First-principles data

perovskite CaTiO3 supercell of 8 formula units with 2 Ca replaced by Na and 1 O removed, lowest-energy configuration found, zero stress, space group P1; r2SCAN+rVV10 (remark: not checked against measurements); mean bond length of Na: 2.564 Å; shortest bond of Na: 2.314 Å; effective coordination number of Na: 7.8; largest displacement of Na from its ideal site: 0.13 Å; mean bond length of Ca: 2.455 Å; shortest bond of Ca: 2.303 Å